First-principles data

Crystal; Symmetry; Theory; G-modulus [GPa]; Young's modulus [GPa]
In2Y6O; Fm-3m, cubic; GGA-PBEsol; 39; 99
Co3LiO6; C2/m, monoclinic; r²SCAN; 45; 115
perovskite VCdO3; -; r²SCAN; 88; 232
ordered GaSb0.25P0.75; Amm2, orthorhombic; r2SCAN+rVV10; 49; 122